Calculated properties

DFT-r2SCAN predicts that KLaTi<sub>2</sub>O<sub>6</sub> in R3 has a volume of 12 Å³/atom.